Calculated properties

S2 W1 (P6_3/mmc, #194), +1.2% equibiaxial strain in (0001) / GFN1-xTB (tight binding) / calculated band-gap energy: 1.59 eV; vs observed: unstrained S2 W1 (2H, P63/mmc): band gap 1.35 eV (single crystal, 300 K, indirect, optical absorption)
Co1 Fe1 O2 (P-3m1, #164) / GGA-PBE / magnetization M: 1.72 μB/atom